Simulation summary

OSG network (SiCOH) of composition Si22C22O33H66 with as many CH3 groups as silicon atoms, reaction Si-O + H2S → Si-SH + H-O of one molecule with one Si-O bond, site selected as typical, Si–O distance 1.63 Å, first shell of 3 O and 1 C for the attacked Si and 2 Si for the leaving O, Si–O–Si = 133° / PBE0-D3(BJ) on r²SCAN+rVV10 geometries (remark: the same calculation in r2SCAN+rVV10 missed its lab check on reaction energies; the glass is a bond-switching model) / reaction energy relative to the gas-phase molecule and the pristine glass (negative = exothermic): 0.75 eV
Ga1 N1, As–Mn complex (AsN–MnGa), charge +1, spin 3/2, about Cs symmetry, nucleus: Ga with 4 N at 1.93 to 1.95 Å, 3.29 Å from the atom with the most spin, mean of 2 alike / r²SCAN on HSE06 geometries / Voronoi spin population of the atom: 0.012 electrons
a-InGaO (In:Ga = 1:2), Ga atom (bonded to 5 O; 3.20 Å from the defect) at an O vacancy holding one H (charge -1; as H on metal; the missing O was bonded to 1 In and 2 Ga; nearest metals Ga at 1.6 Å, In at 1.7 Å, Ga at 2.1 Å, Ga at 3.2 Å and Ga at 3.8 Å) / LAK on r²SCAN geometries (remark: such values missed their lab check; a learned potential made the glass; metals trap two of the electrons, and in HSE06 such forms are almost never as stable as charge +1) / ⁷¹Ga quadrupole coupling constant (C_Q): 16.6 MHz
CH2CH2OH on Rh(111) in the presence of preadsorbed acac (1.9 ligands/nm²), 1.57 nm² cell, acac: acetylacetonate / RPBE//rev-vdW-DF2 (remark: the same calculation in rev-vdW-DF2 missed its lab check on clean surfaces; the clean surface's cell may differ in width) / change in adsorbate binding energy from the clean surface (positive = weakened, negative = strengthened): 0.14 eV
Co(553) surface (space group Fm-3m, cubic), vicinal to (111), no surface reconstruction / r²SCAN+rVV10 on rescaled PBEsol geometries (remark: not checked against measurements) / work function: 4.85 eV [observed: Co (fcc, Fm-3m): work function 5 eV]
C1 Ti1 (space group Fm-3m, cubic), interstitial I (I_i) diffusion, resting state I_C plus kicked-out C, rate-limiting saddle of three-dimensional migration, CN = 4 Ti + 4 C, off-lattice host Ti and C / r²SCAN / lower vibrational energy ħω of I perpendicular to the migration path (host atoms fixed): 21 meV / higher I vibrational frequency ħω normal to the jump path in a rigid host lattice: 43 meV
hydroxylated w-ZnO(0001) with a bridging OH coverage of 5.6 nm⁻², C atom (in C2H5Zn; bonded to 3 H and C) of reacted ZnEt2 (split into C2H5Zn (on O) and C2H5 (on Zn)), surface coverage 0.92 nm⁻² / HSE06 ΔSCF on r²SCAN+rVV10 geometries (remark: its lab check passed, but had no case like this; the slab has an unscreened polarization field; the slab's own field lowers the top's lines by roughly 0.2 eV against the substrate's; other products may be lower) / C 1s binding energy (referenced to the vacuum level of the adsorbate-free surface, calibrated to one measured line): 288.05 eV
tetragonal SrTiO3, vacancy–H complex (V_Sr–H_i), charge -1, Cs symmetry, local vibrational mode: the 2nd highest of 2, a bend or wag of H across its bond to O / RPBE at r²SCAN's lattice (remark: the perfect host has unstable modes in r2SCAN) / wave number within the harmonic approximation: 863 cm^-1